Calculated properties

* trigonal K3O6RbSSe [P3m1, #156]: PBE0-1/3 (remark: doubtful: it includes the strain energy of another functional's geometry) K4SeSO6–Rb4SeSO6 mixing energy (P3m1 endmembers as reference) 20.77 meV/atom
* trigonal K2O6Rb2SSe [P3m1, #156]: PBE0-1/3 (remark: doubtful: it includes the strain energy of another functional's geometry) K4SeSO6–Rb4SeSO6 mixing energy (P3m1 endmembers as reference) -3.482 meV/atom